{"compound": "trigonal RbPbSbCl6", "space_group": "P312", "system": "P = 0.5 GPa", "method": "r²SCANh", "computed minimum direct band gap [eV]": 3.845}
{"compound": "trigonal In2ZrF6", "space_group": "P-3m1", "system": "-2.4% isotropic strain within the (0001) plane", "method": "r2SCAN", "computed minimum direct band gap [eV]": 3.786}
{"compound": "GaNbO4", "space_group": "I-4", "system": "+2% uniaxial strain along [110], other dimensions held", "method": "DD-RSH-CAM", "computed minimum direct band gap [eV]": 9.381}
{"compound": "rhombohedral Cd4ZnTe5", "space_group": "R3m", "method": "TPSSh", "computed minimum direct band gap [eV]": 1.457, "observed": "Cd0.8Zn0.2Te (alloy, F-43m): optical gap 1.57 eV (300 K, transmission cut-on energy, optical transmission)"}